Computed values

Crystal & Symmetry & Method & Remark & Result \\
\hline
phosphorene on GaTe & - & r2SCAN+rVV10 with HSE06 band edges & this method failed a lab check: barrier for holes & VBO (GaTe − phosphorene) -0.312 eV \\
Tl(0001)/PbF₂(110) stack & - & r2SCAN+rVV10 with HSE06 band edges & - & Schottky barrier Φn 2.01 eV \\
Cmcm HfSi2(010) on P2/c Lu2WO6(101) & - & r2SCAN+rVV10 & - & shortest nearest-neighbor distance across the interface 1.96 Å; interfacial dipole energy -0.265 eV \\
Ca₂Ge(001) [Pnma] covered by V₆Si₅(010) [Ibam] & - & r2SCAN+rVV10 with HSE06 band edges & this method failed a lab check: a barrier's change between two metals on one substrate & Schottky barrier Φn 0.679 eV; Schottky barrier Φp 0.0159 eV \\
AgCl(100) [Fm3̄m]/MoSe₂(0001) [P6₃/mmc] heterointerface & - & r2SCAN+rVV10 with HSE06 band edges & - & VBO (AgCl − MoSe₂) -0.404 eV; CBO (AgCl − MoSe₂) 0.554 eV \\
film of Zn₃Ta on amorphous Al₂O₃ & - & DFT (r2SCAN) & a learned potential made the glass & vacuum work function of the separated metal slab 4.09 eV; work of separation W_sep without relaxation 0.935 J m-2 \\
PtSe₂/WSe₂ bilayer & - & r2SCAN+rVV10 & - & adhesion energy 16.1 meV/Å²; interlayer distance 3.54 Å; interface dipole potential step 0.0991 eV \\
Ag(111) [Fm3̄m] grown on HfO₂(100) [P4₂/nmc], coincidence cell 4 & - & r2SCAN+rVV10 & this method failed a lab check: work of separation & ideal work of separation 0.978 J m-2 \\
Fm-3m HfN(100) on I4/mmm Rb2HgO2(001) & - & r2SCAN+rVV10 with HSE06 band edges & this method failed a lab check: a barrier's change between two metals on one substrate & Schottky barrier Φn 0.910 eV; Schottky barrier Φp 2.48 eV \\
NbTe₄(100) [P4/mcc] grown on LaZn₅(101̄0) [P6/mmm], coincidence cell 2 & - & r2SCAN+rVV10 & - & ideal work of separation 1.57 J m-2; shortest nearest-neighbor distance across the interface 2.56 Å; CPD 1.68 eV \\
GaAs/In0.125Al0.25Ga0.625As on GaAs(001) & - & HSE06 + SOC & - & CBO (In₀.₁₂₅Al₀.₂₅Ga₀.₆₂₅As − GaAs) 0.0959 eV; VBO (GaAs − In₀.₁₂₅Al₀.₂₅Ga₀.₆₂₅As) 0.0788 eV; calculated Eg(GaAs) 1.30 eV; calculated Eg(In₀.₁₂₅Al₀.₂₅Ga₀.₆₂₅As) 1.48 eV \\
Fm-3m MgO(100) on F-43m GaN(100) & - & r2SCAN+rVV10 & - & ideal work of separation 1.33 J m-2; shortest nearest-neighbor distance across the interface 1.91 Å; interfacial dipole energy -1.23 eV \\
La₃TaO₇(001) [Cmcm]/CuInS₂(110) [I4̄2d] heterointerface & - & r2SCAN+rVV10 with HSE06 band edges & - & VBO (La₃TaO₇ − CuInS₂) -2.61 eV; CBO (La₃TaO₇ − CuInS₂) 1.13 eV \\
ZnWO₄(010) [P2/c]/Al₂O₃(011̄2) [R3̄c] heterointerface & - & r2SCAN+rVV10 with HSE06 band edges & - & VBO (ZnWO₄ − Al₂O₃) -0.852 eV; CBO (ZnWO₄ − Al₂O₃) -4.70 eV \\
I4/mcm Ta2Ni(110) on P42/nmc HfO2(001) & - & r2SCAN+rVV10 with HSE06 band edges & this method failed a lab check: a barrier's change between two metals on one substrate & Schottky barrier Φn 1.56 eV; Schottky barrier Φp 4.74 eV \\
zircon-type ScPO₄(310) surface & I4₁/amd & DFT (r2SCAN) & - & surface energy per unit area 0.92 J m-2 \\
Pm-3m MgAu(110) on Pm-3m YZn(100) & - & r2SCAN+rVV10 & - & ideal work of separation 2.24 J m-2; shortest nearest-neighbor distance across the interface 2.89 Å; CPD 1.02 eV \\
junction between In₀.₈₁₂₅Ga₀.₁₈₇₅As and In₀.₆₈₇₅Al₀.₃₁₂₅As₀.₁₂₅P₀.₈₇₅, (001) orientation, at the in-plane lattice constant of In₀.₆₂₅Al₀.₃₇₅As & - & HSE06 + SOC & - & CBO (In₀.₆₈₇₅Al₀.₃₁₂₅As₀.₁₂₅P₀.₈₇₅ − In₀.₈₁₂₅Ga₀.₁₈₇₅As) 0.783 eV; VBO (In₀.₈₁₂₅Ga₀.₁₈₇₅As − In₀.₆₈₇₅Al₀.₃₁₂₅As₀.₁₂₅P₀.₈₇₅) 0.446 eV; calculated Eg(In₀.₈₁₂₅Ga₀.₁₈₇₅As) 0.412 eV; calculated Eg(In₀.₆₈₇₅Al₀.₃₁₂₅As₀.₁₂₅P₀.₈₇₅) 1.64 eV \\
ZrPtGe(001) [Pnma] grown on YPO₄(100) [I4₁/amd] & - & r2SCAN+rVV10 & this method failed a lab check: work of separation & ideal work of separation 0.873 J m-2 \\
Ca₄As₂O(101) [I4/mmm] grown on SnSe(010) [Cmcm] & - & r2SCAN+rVV10 & - & ideal work of separation 0.852 J m-2; shortest nearest-neighbor distance across the interface 2.74 Å; interfacial dipole energy -1.42 eV \\
Im-3m V(100) on Fm-3m NdS(100) & - & r2SCAN+rVV10 & - & ideal work of separation 1.81 J m-2; shortest nearest-neighbor distance across the interface 2.60 Å; CPD 1.76 eV \\
VSe₂/1L-TiS₃ junction & - & r2SCAN+rVV10 & - & ideal work of separation (unrelaxed) 0.306 J m-2; interlayer distance 3.38 Å; WF of the contact 5.19 eV; vacuum level (VL) shift due to the added sheet 0.0122 eV \\
GaS/HfNCl bilayer & - & r2SCAN+rVV10 & - & adhesion energy 12.9 meV/Å²; interlayer distance 3.38 Å; interface dipole potential step 0.0627 eV \\
Ag(110) [Fm3̄m] grown on AlAsO₄(011̄2) [P3₁21], coincidence cell 2 & - & r2SCAN+rVV10 & this method failed a lab check: work of separation & ideal work of separation 1.05 J m-2 \\